Computed values

DFT (PBEsol) predicts that PbRuSe₄ (Cmmm) (remark: doubtful: it includes the strain energy of another functional's geometry) has a formation energy of 0.09 eV per atom.
r2SCAN+D3(BJ)-ATM gives ordered NbAs₀.₇₅P₀.₂₅ (P1) (P1 order with 50% unlike pairs) (remark: doubtful: it includes the strain energy of another functional's geometry) a formation energy of -0.89 eV per atom.
PBE+U predicts that Ca₄Fe₆ReO₁₆ (Fmm2) has a formation energy of -2.21 eV per atom.
DFT (PBE) gives WTiSi₂ (P6̄m2) a formation energy of -0.27 eV per atom.
DFT (PBEsol) gives VSe (Cmcm) a formation energy of -0.60 eV per atom.
PBE+U gives Eu₁₂Co₆Pb (Im3̄) a formation energy of 0.08 eV per atom.
revPBE gives GeSi₅ (P3m1) (remark: doubtful: it includes the strain energy of another functional's geometry) a formation energy of 0.02 eV per atom.
vdW-DF-C09 gives AlGaSe₂Te (R3m) (remark: doubtful: it includes the strain energy of another functional's geometry) a formation energy of -0.54 eV per atom.
PBE+D3(BJ) predicts that BiSb (R3m) has a formation energy of -0.01 eV per atom.
MACE-MPA-0 (machine-learned potential) gives Tl2OsBr6 (Fm-3m) a formation energy of -0.66 eV per atom.
PW91 predicts that Mn₂FeNbO₆ (R3) (remark: not the ground state; doubtful: it includes the strain energy of another functional's geometry) has a formation energy of -1.77 eV per atom.
DFT (PBEsol) predicts that CoFe (Imma) has a formation energy of 0.07 eV per atom.